First-principles data

crystal & space group & case & method & remark & result \\
\hline
ordered MgS$_{0.2}$Te$_{0.8}$(100) & I$\bar{4}$m2, tetragonal & 9.0 Å thick & r²SCAN & doubtful: the cells may differ in a second way, such as a distortion that only some of them made, so their differences needn't come from the stated change & VBM depth below vacuum 6.01 eV \\
B$_{2}$CS(110) & I$\bar{4}$2d, tetragonal & 5.8 Å thick & HSE & - & theoretical minimum direct band gap 2.184 eV \\
LaYRuCu(110) & F$\bar{4}$3m, cubic & 12.2 Å thick & HSE & - & near-Fermi-level density of states (DOS, window half-width ≈ 0.2 eV) 0.542 states/eV per atom \\
Zr$_{2}$Ti$_{2}$C$_{3}$(001) & C2/m, monoclinic & 10.5 Å thick & r²SCAN & - & surface energy σ 2.15 J m⁻² \\
Y$_{5}$SiSe$_{5}$(010) & C2/m, monoclinic & 8.5 Å thick & DFT-LDA & doubtful: it includes the strain energy of another functional's geometry & surface energy σ 0.75 J m⁻² \\
CsCoC4O4 & I-4 & - & r²SCAN+rVV10 & - & theoretical width of the largest electronic gap close to E$_{F}$ 4.078 eV; theoretical HOMO-LUMO energy gap ΔE$_{HL}$ 4.078 eV \\
K$_{2}$HOBr(010) & P2$_{1}$/m, monoclinic & 6.3 Å thick & HSE & - & theoretical minimum direct band gap 4.310 eV \\
BaCaScTaO$_{6}$ & F$\bar{4}$3m, cubic & - & GGA-PBEsol & - & ε$_{∞}$ (isotropic average) 4.915; n$_{∞}$ (orientational average) 2.217; Δn (n$_{e}$ − n$_{o}$) 0.000 \\
VSn$_{2}$PtS$_{8}$ & Cm, monoclinic & free-standing 2D crystal, 1 monolayer & HSE06+D3(BJ) & - & magnetization M 0.08 μB/atom \\
CdHg$_{2}$Se$_{2}$Te(100) & Cmc2$_{1}$, orthorhombic & 6.6 Å thick & vdW-DF2 & - & theoretical minimum direct band gap 1.227 eV \\
Y$_{5}$Sc$_{4}$Rh$_{4}$(101) & I4/m, tetragonal & 3.9 Å thick & r²SCAN & - & surface energy σ 1.10 J m⁻² \\
Zn2In2O5 & R3m & P substituting for O (site 5 of 5), 1 in 20 & PBEsol+SOC & - & net spin magnetic moment per cell 1.003 μB; highest spin moment of any atom 0.257 μB; magnitude of the largest atomic orbital magnetic moment 0.001 μB \\
In$_{3}$Se$_{4}$ & R$\bar{3}$m, rhombohedral & platinum on the indium site ($\mathrm{Pt_{In}}$) (6-fold site), 1 out of 12 & r²SCAN+rVV10 & - & near-Fermi-level density of states (DOS, window half-width ≈ 0.4 eV) 0.145 states/eV per atom \\
CaVB$_{4}$ & P6/mmm, hexagonal & manganese on the vanadium site ($\mathrm{Mn_{V}}$), 1 out of 4 & r²SCAN & - & lattice constant a 3.035 Å; unit cell dimension c 7.208 Å; ⟨d⟩ from the doped site to its 12 NNs 2.308 Å; volume change per atom -0.903 % \\
Ag$_{2}$WSe$_{4}$ & I$\bar{4}$2m, tetragonal & free-standing 2D crystal, 2L & HISS & - & theoretical minimum direct band gap 2.275 eV; m$_{h}$* (harmonic average over directions) 0.506 m_0 \\
ZrTa2AlC4 & P1 & - & N12 & - & formation energy -0.43 eV/atom \\